Task: estimate the r2SCAN+rVV10 and r2SCAN result for triclinic ordered InTe0.5S2.5 (P1) (remark: signs depend on the cell's orientation).
Answer: piezoelectric stress coefficient (e11) 0.73 C/m², piezoelectric stress coefficient (e12) -0.14 C/m², piezoelectric stress coefficient (e13) 0.51 C/m², piezoelectric stress coefficient (e14) 0.02 C/m², piezoelectric stress coefficient (e15) -0.19 C/m² and piezoelectric stress coefficient (e16) -0.10 C/m²

Experimentally, MgTi2O5 (Cmcm) has a refractive index of 2.19 (at 589 nm, middle principal value).
Task: estimate the DFT-HSE06 result for monoclinic magnesium dititanate (C2/c).
Answer: electronic permittivity 4.67, refractive index 2.16, birefringence 0.170, reflectance below the gap 0.135 and electronic polarisability 11.0 Å³ per formula unit

Task: estimate the DFT-r2SCAN result for rhombohedral BaMg2(AsO4)2 (R-3).
Answer: energy above hull 0.0 meV/atom, cohesive energy 4.96 eV/atom and density 4.55 g/cm³

Q: What does DFT-r2SCAN give for monoclinic sodium indium tungstate (P2/c)?
A: The highest phonon frequency is 992 cm-1, the mean phonon frequency is 378 cm-1, the Debye temperature of the mean phonon frequency is 725 K, the widest phonon gap is 112 cm-1, the zero point energy is 70.3 meV/atom and the isochoric specific heat at 298 K is 0.352 J/(g K).

Task: estimate the r2SCAN+U and HSE06 result for triclinic Ca2MgFe(CO3)4 (P-1).
Answer: strongest infrared line 1413 cm-1, strongest infrared line's intensity 5446 km/mol, total infrared intensity 15190 km/mol and highest polar longitudinal frequency 1582 cm-1

Task: estimate the r2SCAN+U and HSE06 result for Rb5Fe3O6 (I-42d).
Answer: static permittivity 10.6

Q: What does DFT-r2SCAN give for tetragonal Y2VO4(AsO4) (I-4m2)?
A: The mean phonon frequency (Y) is 187 cm-1, the mean phonon frequency (V) is 434 cm-1, the mean phonon frequency (As) is 339 cm-1 and the mean phonon frequency (O) is 446 cm-1.

Task: estimate the r2SCAN + spin-orbit coupling result for SnI2 (C2/m).
Answer: undoped Seebeck coefficient with scattering by density of states (900 K) -681 μV/K